Simulation summary

Q: What does SevenNet-l3i5 (machine-learned potential) give for Ni$_2$GaSnAl (P2$_1$/m, monoclinic)?
A: The bulk modulus is 117 GPa.